With DFT-r2SCAN, we obtain for V3Mo3Ru (space group P21/m) a real permittivity ε′ at 633 nm of -2.2 and an imaginary permittivity ε″ at 633 nm of 34.
Calculations on SrCuSbTe3 (space group P21/m) with r2SCAN+rVV10 yield a magnitude of the Cu quadrupole coupling constant of 13.4 MHz, a highest NQR transition frequency for Cu of 6.73 MHz, a main component Vzz of the EFG tensor at Sb of -6.23 ×10²¹ V/m², an EFG asymmetry (Sb) of 0.43, a magnitude of the Sb quadrupole coupling constant of 81.8 MHz and a highest NQR transition frequency for Sb of 23.7 MHz.
With DFT-r2SCAN, we obtain for Nb4Co4Si7 (space group I4/mmm) a CIELAB lightness L* of 75, a CIELAB red-green coordinate a* of 2, a CIE 1976 b* coordinate of 4 and a C* (CIELAB color) of 4.
With DFT-r2SCAN, we obtain for PdPtCuGe (space group F-43m) a per-atom electron population of the occupied Pd(4d) states of 9.4, a band center ε_4d − EF of occupied Pd states of -3.50 eV, a per-atom electron population of the occupied Pt(5d) states of 9.1, a band center ε_5d − EF of occupied Pt states of -3.85 eV, a per-atom electron population of the occupied Cu(3d) states of 9.8 and a band center ε_3d − EF of occupied Cu states of -2.77 eV.